hydrolysis of the Si–N bond in the silicon nitride cluster model Si(OH)3-NHSiH3 by water in aqueous solution (microsolvated by 4 additional waters, in pure water, associative channel) was studied in ωB97M-V/SMD//B3LYP-D4 (remark: this method missed its lab check; the change with temperature is unreliable; ωB97M-V's Si-N barriers are far below those from measured etch rates), where its Gibbs free energy barrier at 80 °C (largest rise from the reactants or any preceding minimum) equals 99.9 kJ mol⁻¹, its log10 of the Eyring rate constant per bond (s⁻¹) in pure water at 80 °C equals -1.9, its Gibbs free energy barrier at 160 °C (largest rise from the reactants or any preceding minimum) equals 117.5 kJ mol⁻¹ and its log10 of the Eyring rate constant per bond (s⁻¹) in pure water at 160 °C equals -1.2.
Within r2SCAN on HSE06 geometries, interstitial Mo in 4H-SiC (P63mc) (4H polytype, charge +2, spin 1, about Cs symmetry, nucleus: Mo with 6 C at 2.13 to 2.30 Å and 6 Si at 2.20 to 2.57 Å, part of the defect and with the most spin) (remark: transition-metal guests' couplings missed their lab check; the ground state is unsure; the orbital term is left out, and may be large) is found to have an a_iso for molybdenum-95 of 49.3 MHz and a molybdenum-95 axial hyperfine coupling b (A∥ = a + 2b) of -8.64 MHz.
Al(CH3)2Cl adsorbed on the Al/Ni-terminated (110) surface of NiAl at an acetylacetonate precoverage of 2.4 nm⁻² (1.64 nm² cell, acac: acetylacetonate) was studied in RPBE//rev-vdW-DF2 (remark: the same calculation in rev-vdW-DF2 missed its lab check on clean surfaces; the clean surface's cell may differ in width), where its adsorption energy penalty vs. the clean surface (positive = weaker binding) equals 0.84 eV.
the dissociation of adsorbed HI into adsorbed H and I on Ir(111) with 2.9 preadsorbed CH2CHCH2 per nm² (periodic surface cell of 1.03 square nanometres) was studied in harmonic transition-state theory on RPBE//rev-vdW-DF2 (remark: an adsorbed state may be short-lived; no saddle, as the path falls straight to the products), where its decadic logarithm of the forward rate coefficient in s⁻¹ at 200 °C equals 10.4, its decadic logarithm of the forward rate coefficient in s⁻¹ at 300 °C equals 10.8 and its decadic logarithm of the forward rate coefficient in s⁻¹ at 400 °C equals 11.2.
Within r2SCAN on HSE06 geometries, the Ta–Y complex (TaHf–YHf) in ferroelectric orthorhombic hafnium(IV) oxide (charge -1, spin 1/2, about C1 symmetry, nucleus: Y with 7 O at 2.19 to 2.35 Å, part of the defect, 3.7 Å from the atom with the most spin) (remark: the electron may be partly the host's own) is found to have a N↑ − N↓ in the atom's Voronoi cell of 0.001 electrons.
Within ωB97M-V/C-PCM//B3LYP-D4, the hydrolytic cleavage by H3O⁺(aq) of the Si–O bond in Si(OH)3-OH (explicit solvation by 6 further H2O, 1 mol dm⁻³ etchant, associative mechanism as an alternative to the lowest route found) (remark: this method missed its lab check; probably too high, as the hydronium must stay beside the bond) is found to have a Gibbs free energy barrier at 25 °C (largest rise from the reactants or any preceding minimum) of 68.1 kJ mol⁻¹.
Within r2SCAN-D4/SMD//B3LYP-D4, Si–O bond scission by the HF2⁻ ion in water for the SiH(OSiH3)2–OSiH3 cluster model of hydrogen silsesquioxane (HSQ) (with 3 extra explicit water molecules and 1 M etchant, via an associative route) (remark: this method missed its lab check) is found to have a Gibbs energy ΔG of the post-reactive complex relative to the reactants at infinite separation (25 °C) of 10.6 kJ mol⁻¹.
Within DD-r2SCAN, La on Hf's site next to W on Hf's site in HfZrO4 (Pc) (an ordered alloy, in its lowest form at each charge) (remark: the supercell may bias an open shell's anisotropy; not checked against measurements) is found to have a lowest eigenvalue of the elastic dipole tensor in charge state 0 (positive for lattice expansion) of 10.9 eV, a P2 (q = 0), elastic dipole tensor eigenvalue with P1 ≤ P2 ≤ P3 (positive for expansion) of 14.0 eV and a P1 in the 0 charge state (elastic dipole principal values ordered P1 ≥ P2 ≥ P3, positive for dilatation of the crystal) of 18.4 eV.
Within HSE06+rVV10 on r2SCAN+rVV10 geometries, Nb adatom on free-standing 1L 1H-WSe2 with one top-face Se atom exchanged for O (remark: the same calculation in r2SCAN+rVV10 missed its lab check; at its deepest site the atom has taken the place of one W, which it pushed off; a lower state that displaces an atom of the sheet isn't counted) is found to have a −ΔE_ads at the most stable site, relative to the free atom of 3.12 eV and an energy at the most stable site relative to an adatom on the pristine sheet of -1.36 eV.
An O atom (bonded to 1 In and 2 Ga; 2.63 Å from the defect) at interstitial H (charge +1; as a hydroxyl; nearest metals Ga at 2.4 Å, Zn at 2.5 Å, Ga at 3.2 Å, Ga at 3.3 Å and In at 3.4 Å) in amorphous InGaZnO4 (cooled at 270 K/ps) was studied in r2SCAN (remark: such values missed their lab check; a learned potential made the glass), where its oxygen-17 quadrupolar coupling C_Q equals 4.63 MHz and its electric-field-gradient (EFG) asymmetry η equals 0.79.
Within r2SCAN+rVV10, the reaction Si-O + H2S → Si-SH + H-O of one molecule with one Si-O bond in amorphous HfSiO4 network (product of attack on Si with 4 O ligands, at one bond of length 1.6 Å selected for a low TS, leaving O attached to 2 Si at 130° relative to the bond) (remark: a learned potential made the glass; the molecule splits at another bond first; the attacked bond doesn't fully break) is found to have a Si(attacked)–O(leaving) distance of 1.86 angstrom, a distance between the attacked Si and the S of the molecule of 2.16 angstrom, an interatomic distance between the reacting molecule's S and the migrating H of 3.04 angstrom and a separation between the departing oxygen and the hydrogen being transferred of 1.00 angstrom.
Within r2SCAN, beryllium on the silicon site at the undissociated screw dislocation in elemental silicon (Si) (Fd-3m, cubic) (Burgers vector 1/2⟨110⟩, line along ⟨110⟩, core structure: glide set, reconstructed with a double period, one defect per 15.4 Å of line) is found to have a nearest-neighbor distance of Be in bulk, q = -2 of 2.21 angstrom and a q_Löwdin(Be), bulk, defect charge -2 of 1.36 e.